{"compound": "N on O's site in amorphous InGaZnO4 of low density (5.24 g/cm³)", "system": "at an O site originally bonded to Ga at 1.86 Å, Ga at 1.90 Å, Zn at 2.03 Å, Zn at 2.27 Å", "method": "HSE06 hybrid DFT", "remark": "a learned potential made the glass; not checked against measurements, and a related check on crystals missed; a single hole may be bound too weakly; one site in one model", "transition level below conduction band (0/-1) [eV]": 1.34, "transition level above valence band (0/-1) [eV]": 1.13}